At the HSE level, Hf2 N2 Ti1 in C2/m, monoclinic shows an electronic density of states near the Fermi level (within about 0.4 eV) of 0.287 states/eV per atom.
According to HSE, the (10-10) facet of V2 W1 in P-3m1, trigonal (d_slab = 3.7 Å) has a work function Φ of 4.25 eV.
According to r²SCAN, a neutral Ca monovacancy (V_Ca) (3-fold site) in Ca2 Cu2 Sr1 in Cc, monoclinic (30-atom simulation cell) has an average outward relaxation of the first-neighbor shell around the defect of 0.021 Å and a largest displacement magnitude among host-lattice atoms of 0.171 Å.
At the r²SCAN+rVV10 level, the (11-20) facet of Fe2 Mn1 Ni1 in P3m1, trigonal (d_slab = 3.7 Å) (remark: doubtful: the cells may differ in a second way, such as a distortion that only some of them made, so their differences needn't come from the stated change) shows a specific surface energy of 2.12 J/m2.
At the rev-vdW-DF2 level, Cd1 Hg1 S3 Zn1 in P1, triclinic shows a computed largest eigenvalue gap in the neighborhood of the Fermi level of 0.747 eV and a computed electronic gap between occupied and empty levels of 0.747 eV.
According to HISS+SOC, Co2 Ge2 Hf1 in Fmmm, orthorhombic has a computed band gap E_g of 0.00 eV.
According to PBEsol+D3(BJ), substitutional As on the Se site (As_Se) in a sheet of S4 Se2 Sn3 (with 25% arsenic) (remark: doubtful) has a work function Φ of 6.13 eV.
At the r²SCAN level, In substituting for Sn in ScFe2SnO6 in R3 (1 in 4) (remark: doubtful) shows an electronic density of states near the Fermi level (within about 0.4 eV) of 0.367 states/eV per atom and a total spin magnetic moment of the cell of 0.686 μ_B.
According to GGA-PBEsol, the (100) facet of Mg5 Sb1 in Cmmm, orthorhombic (d_slab = 6.6 Å) has a specific surface energy of 0.68 J/m2.
At the HSEsol level, the (10-10) facet of Cu1 Pt2 Si2 Sr1 in P-3m1, trigonal (d_slab = 10.8 Å) (remark: doubtful: it includes the strain energy of another functional's geometry) shows a specific surface energy of 1.78 J/m2.
At the GGA-PBEsol level, Sb substituting for Sn in MgTi4SnC2 in P-6m2 (1 in 4) shows an electronic density of states near the Fermi level (within about 0.4 eV) of 0.605 states/eV per atom.
According to r²SCAN+rVV10, Bi1 Hf1 O6 Sr2 in P2_1/c, monoclinic has a volume of 14.4 Å3/atom.
At the HSE level, Cd1 Se1 Te2 Zn2 in I-4m2, tetragonal shows a unit cell dimension a of 4.333 Å, a unit-cell parameter c of 18.48 Å, a calculated density of 5.528 g cm⁻³, a ⟨d_NN⟩ of 2.618 Å and a minimum nearest-neighbour distance of 2.536 Å.
According to HSE, CsSnBi in P63mc (remark: doubtful: it includes the strain energy of another functional's geometry) has a formation enthalpy of -0.31 eV/atom.
According to GGA-PBEsol, Zr substituting for Ca in CaCuIn2 in Cmcm (1 in 8) has an electronic density of states near the Fermi level (within about 0.4 eV) of 0.373 states/eV per atom.
According to MEAM (force field), Ni1 Pd5 in R32, rhombohedral has a c44 of 42.39 GPa, a Voigt-Reuss-Hill Poisson ratio ν_VRH of 0.369, a longitudinal sound speed in the polycrystalline material of 4.796 km s⁻¹, an isotropic aggregate V_S of 2.184 km s⁻¹ and a Θ_D (elastic) of 302.2 K.
According to DFT-LDA, the (0001) facet of Ni3Ti-type TiPt3 (d_slab = 15.7 Å) has an electronic density of states near the Fermi level (within about 0.2 eV) of 0.505 states/eV per atom.
According to HSE, the (100) surface of RbCa2Cl5 in Immm (6.3 Å film) has a specific surface energy of 0.29 J/m2.
Measurements on undoped Mg2SiO4 (forsterite, Pnma) find an optical gap of 7.5 eV (single crystal, onset of absorption, possibly excitonic, band gap may be higher, optical transmission). According to HSE, Mo substituting for Mg (site 2 of 3) in wadsleyite (Mg2SiO4) in Imma (1 in 16) has a computed largest eigenvalue gap in the neighborhood of the Fermi level of 3.307 eV, a computed electronic gap between occupied and empty levels of 2.082 eV and a total spin magnetic moment of the cell of 2 μ_B.
At the GGA-PBEsol level, a neutral Pd monovacancy (V_Pd) in F6 Pd1 Sr1 in R-3, rhombohedral (32-atom simulation cell) shows a total spin magnetic moment of the cell of 4 μ_B and a maximum atom-resolved spin moment of 0.630 μ_B.
According to optPBE-vdW, the (0001) surface of MgCoO3 in R-3 (13.5 Å film) (remark: doubtful: it includes the strain energy of another functional's geometry) has a specific surface energy of 1.18 J/m2.
According to r²SCAN, a neutral Sc monovacancy (V_Sc) (10-fold site) in C1 Sb2 Sc4 in I4/mmm, tetragonal (supercell size: 35 atoms, reference: pure elements) has an E_form of 1.34 eV.
At the HSE level, Zr2InN in Cmcm shows a computed band gap E_g of 0.00 eV.
According to GGA-PBEsol, the (100) surface of AuAsO4 in I-4 (6.0 Å film) has a computed band gap E_g of 1.60 eV.
According to PBEsol+DMFT, the (100) facet of B1 C1 Co1 Zr1 in P4/nmm, tetragonal (d_slab = 5.0 Å) has a max. long-lived d moment (PM state) of 0.364 μ_B, a maximum equal-time d-shell moment of 1.487 μ_B and a quasiparticle mass renormalisation of 1.315.
At the r²SCAN level, substitutional Ga on the Sb site (Ga_Sb) in As1 Hg1 Sb1 in P3m1, trigonal (1 out of 9) (remark: doubtful) shows an electronic density of states near the Fermi level (within about 0.4 eV) of 0.237 states/eV per atom.
At the r²SCAN level, the (110) surface of CaNi2In2 in C2/m (11.1 Å film) shows a ⟨d_NN⟩ of 2.537 Å, a film thickness measured between the outermost atomic centers of 10.02 Å and a minimum nearest-neighbour distance of 2.302 Å.
At the HSE12 level, the (100) facet of Hf2 N1 Ni1 Zn1 in P4/nmm, tetragonal (d_slab = 8.5 Å) (remark: doubtful: it includes the strain energy of another functional's geometry) shows a specific surface energy of 1.68 J/m2.
According to r²SCAN, a neutral Ge antisite on the Nb site (Ge_Nb) in half-Heusler NbIrGe (24-atom simulation cell) has a total spin magnetic moment of the cell of 0.901 μ_B and a maximum atom-resolved spin moment of 0.058 μ_B.
According to HSE, Mg2Zn3S4Se in I-4m2 has a unit cell dimension a of 3.933 Å, a unit-cell parameter c of 28.01 Å, a calculated density of 3.465 g cm⁻³, a ⟨d_NN⟩ of 2.399 Å and a minimum nearest-neighbour distance of 2.365 Å.
According to GGA-PBEsol, substitutional C on the N site (C_N) (site 1 of 2) in Hf2 N2 Zr1 in R3m, rhombohedral (1 out of 14) has an energy of substitution of 1.69 eV.
At the GGA-PBEsol level, substitutional Li on the Pd site (Li_Pd) in L12 TiPd3 (1 out of 24) shows an electronic density of states near the Fermi level (within about 0.4 eV) of 0.971 states/eV per atom.